Calculated properties

Calculations on the aqueous cleavage of the Si-O bond of SiF3-OPO(OH)2 (a cluster model of phosphosilicate glass) by OH⁻ (3 further explicit waters, etchant at 1 mol/L, associative path) with ωB97M-V/SMD//B3LYP-D4 (remark: this method missed its lab check; the change with temperature is unreliable) yield a ΔG‡(80 °C, largest rise from reactants or any earlier minimum) of 28.5 kJ/mol and a decadic logarithm of the Eyring–Polanyi rate per bond in s⁻¹ at 80 °C with etchant at 1 mol dm⁻³ of 8.7.
Calculations on the aqueous oxidation of the Si-H bond of SiHF2-H by H2O2 (3 further explicit waters, etchant at 1 mol/L, multistep oxidation) with ωB97M-V/SMD//B3LYP-D4 (remark: this method missed its lab check; the change with temperature is unreliable) yield a ΔG‡(80 °C, largest rise from reactants or any earlier minimum) of 94.2 kJ/mol and a decadic logarithm of the Eyring–Polanyi rate per bond in s⁻¹ at 80 °C with etchant at 1 mol dm⁻³ of -1.1.